Calculated properties

Q: What does HSE06 hybrid DFT give for a F–C defect pair (F<sub>i</sub>–C<sub>Si</sub>) in Si (silicon) (net spin 1 μB at charge 0 and 0 μB at charge -1, in a metastable form at charge -1) (remark: one charge is never the lowest (negative U); one charge would lose its carrier to a band; such values missed their lab check)?
A: The energy released on relaxing charge state 0 from the equilibrium geometry of charge state -1 to its own is 0.24 eV, the Huang–Rhys factor S for relaxation in charge state 0 from the geometry of charge state -1 is 11, the effective phonon energy at charge 0, 0/-1 configuration coordinate is 23 meV, the effective phonon energy at charge -1, 0/-1 configuration coordinate is 25 meV and the emission bandwidth at 0 K for hole capture by a center of charge -1 is 0.18 eV.

Q: What does r2SCAN meta-GGA give for a vacancy–La defect pair (V<sub>O</sub>–La<sub>Al</sub>) in alpha-aluminum oxide in R-3c, No. 167 (net spin 1 μB at charge +3 and 0 μB at charge +2) (remark: one charge would lose its carrier to a band; from an extrapolated curve; such values missed their lab check)?
A: The energy released on relaxing charge state +3 from the equilibrium geometry of charge state +2 to its own is 0.84 eV and the Huang–Rhys factor S for relaxation in charge state +3 from the geometry of charge state +2 is 13.

Task: estimate the HSE06 hybrid DFT result for a N vacancy in BN (boron nitride) in F-43m, No. 216 (net spin 1 μB at charge 0 and 0 μB at charge -1) (remark: such values missed their lab check).
Answer: energy released on relaxing charge state 0 from the equilibrium geometry of charge state -1 to its own 1.73 eV, Huang–Rhys factor S for relaxation in charge state 0 from the geometry of charge state -1 23, effective phonon energy at charge 0, 0/-1 configuration coordinate 72 meV, energy released on relaxing charge state -1 from the equilibrium geometry of charge state 0 to its own 1.32 eV, Huang–Rhys factor S for relaxation in charge state -1 from the geometry of charge state 0 18 and effective phonon energy at charge -1, 0/-1 configuration coordinate 70 meV

Q: What does HSE06 hybrid DFT give for a H–Ti defect pair (H<sub>i</sub>–Ti<sub>Hf</sub>) in monoclinic hafnia in P2<sub>1</sub>/c, No. 14 (net spin 0 μB at charge -1 and 1 μB at charge -2, in a metastable form at charge -1) (remark: one charge is never the lowest (negative U); the pair isn't bound at some charges; such values missed their lab check)?
A: The energy released on relaxing charge state -1 from the equilibrium geometry of charge state -2 to its own is 1.04 eV, the Huang–Rhys factor S for relaxation in charge state -1 from the geometry of charge state -2 is 19, the effective phonon energy at charge -1, -1/-2 configuration coordinate is 48 meV, the energy released on relaxing charge state -2 from the equilibrium geometry of charge state -1 to its own is 1.09 eV, the Huang–Rhys factor S for relaxation in charge state -2 from the geometry of charge state -1 is 21 and the effective phonon energy at charge -2, -1/-2 configuration coordinate is 46 meV.

Task: estimate the DD-r2SCAN result for a P–As defect pair (P<sub>C</sub>–As<sub>Si</sub>) in 4H-silicon carbide (on the hexagonal site of C and the quasi-cubic site of Si, net spin 1 μB at charge +1 and 0 μB at charge 0) (remark: one charge is never the lowest (negative U); the same atoms are lower as another defect; such values missed their lab check).
Answer: energy released on relaxing charge state +1 from the equilibrium geometry of charge state 0 to its own 0.72 eV, Huang–Rhys factor S for relaxation in charge state +1 from the geometry of charge state 0 20, effective phonon energy at charge +1, +1/0 configuration coordinate 33 meV, energy released on relaxing charge state 0 from the equilibrium geometry of charge state +1 to its own 0.60 eV, Huang–Rhys factor S for relaxation in charge state 0 from the geometry of charge state +1 16 and effective phonon energy at charge 0, +1/0 configuration coordinate 34 meV

Q: What does HSE06 hybrid DFT give for a H–S defect pair (H<sub>i</sub>–S<sub>O</sub>) in alpha-quartz silicon dioxide in P3<sub>2</sub>21, No. 154 (net spin 1 μB at charge +2 and 0 μB at charge +1, in a metastable form at charge +1) (remark: the same atoms are lower as another defect; the pair isn't bound at some charges; such values missed their lab check)?
A: The energy released on relaxing charge state +2 from the equilibrium geometry of charge state +1 to its own is 1.07 eV, the Huang–Rhys factor S for relaxation in charge state +2 from the geometry of charge state +1 is 28, the effective phonon energy at charge +2, +2/+1 configuration coordinate is 29 meV, the energy released on relaxing charge state +1 from the equilibrium geometry of charge state +2 to its own is 1.18 eV, the Huang–Rhys factor S for relaxation in charge state +1 from the geometry of charge state +2 is 31 and the effective phonon energy at charge +1, +2/+1 configuration coordinate is 30 meV.